Within DFT-r2SCAN, Ca3Cu2Ge3 in Cmcm is found to have an absorption of a small sphere in water (400 to 700 nm) of 15 μm²/μm³ and an absorption of a small sphere in water (700 to 1350 nm) of 8.0 μm²/μm³. Within r2SCAN+rVV10, Ag7Te5 in C2/m is found to have an energy of formation of 0.01 eV per atom. Within DFT-r2SCAN, Au2Ca6Rh in P-62m is found to have an elastic constant (C11) of 62.7 GPa, an elastic constant (C12) of 31.5 GPa, an elastic constant (C13) of 33.3 GPa, an elastic constant (C33) of 59.7 GPa and an elastic constant (C44) of 26.1 GPa. GaMoO6W in Pc was studied in r2SCAN+U, where its field gradient Vzz (Mo) equals -10.2 ×10²¹ V/m², its field gradient's asymmetry (Mo) equals 0.86, its quadrupole coupling size (Mo) equals 5.45 MHz and its highest NQR line (Mo) equals 1.47 MHz. Pd6Pt2Sn in C2/m was studied in DFT-r2SCAN, where its interband ε2 (3 eV) equals 11 and its interband ε2 (5 eV) equals 5.3. Sr2Cu(AsO4)2 in C2/m was studied in DFT-r2SCAN, where its bulk over shear modulus equals 3.12, its longitudinal sound speed equals 4.59 km/s, its transverse sound speed equals 2.18 km/s, its mean sound speed equals 2.45 km/s, its Debye temperature equals 293 K and its minimum lattice thermal conductivity equals 0.80 W/(m K). Within r2SCAN+rVV10, Ba2S3Zn in Pnma is found to have a bulk modulus of 50 GPa. Within r2SCAN+rVV10 shifted to the HSE06 gap, Ba2ClISe in P3m1 is found to have an onset of direct absorption at 1 per μm of 4.03 eV, a computed onset above band gap of 0.10 eV, an onset of direct absorption at 10 per μm of 4.21 eV, a direct absorption at 589 nm of 0.00 per μm and an efficiency of an ideal solar cell 0.5 μm thick by direct absorption of 0.0 %. Within r2SCAN+U, CuMn2O24P6V3 in P1 is found to have a mean Bader charge (Cu) of 1.40 e, a mean Bader charge (Mn) of 1.64 e, a mean Bader charge (V) of 2.32 e, a mean Bader charge (P) of 3.90 e and a mean Bader charge (O) of -1.46 e. Within DFT-r2SCAN, Y6As3PS2 in C2/m is found to have an elastic constant (C46) of -9.7 GPa. Within r2SCAN+rVV10, Cl2F3Os in P-1 is found to have a nearest neighbours (Os–F) of 1.85 Å and a nearest neighbours (Os–Cl) of 2.18 Å. InS5Y7 in Cmcm was studied in DFT-r2SCAN, where its states at the Fermi level per eV per atom of its element (Y 4d) equals 0.79, its states at the Fermi level per eV per atom of its element (In 5s) equals 0.017, its states at the Fermi level per eV per atom of its element (In 5p) equals 0.22 and its states at the Fermi level per eV per atom of its element (S 3p) equals 0.066. AgRhSr in Imma was studied in DFT-r2SCAN, where its reflectance (450 nm) equals 51 %, its reflectance (550 nm) equals 55 %, its reflectance (633 nm) equals 56 % and its reflectance (650 nm) equals 56 %. GeHfZn in P4/nmm was studied in DFT-r2SCAN, where its plasma frequency equals 3.67 eV, its rms Fermi velocity equals 4.59 ×10⁵ m/s, its resistivity times mean free path equals 18.9 ×10⁻¹⁶ Ω m², its lowest plasma frequency equals 3.15 eV, its highest plasma frequency equals 4.53 eV and its resistivity times mean free path along best axis equals 12.9 ×10⁻¹⁶ Ω m². Within DFT-r2SCAN, Ba2HfN4Nb in P4mm is found to have a nearest neighbours (Nb–N) of 1.85 Å, a nearest neighbours (Hf–N) of 1.98 Å and a nearest neighbours (Ba–N) of 2.78 Å. Within DFT-r2SCAN, ThPdIn in P-62m is found to have a width of hyperbolic range of 0.00 eV and a mean interband ε2 from 800 to 2500 nm of 37.